First-principles data

| Compound | Space group | Functional | Result |
|---|---|---|---|
| BaPbF6 (barium hexafluoroplumbate) | R-3, no. 148 | r2SCAN meta-GGA | elastic constant (C11) 80.7 GPa; elastic constant (C12) 23.8 GPa; elastic constant (C13) 15.3 GPa; elastic constant (C33) 114 GPa; elastic constant (C44) 15.4 GPa; elastic constant (C14) -5.4 GPa |
| Ca-Ni-Al compound CaNi2Al8 | Pbam, no. 55 | r2SCAN meta-GGA | shear modulus 64.7 GPa; Young's modulus 159 GPa; Poisson ratio 0.23; density 3.50 g/cm³; hydrostatic bulk modulus 98.5 GPa; universal anisotropy index 0.06 |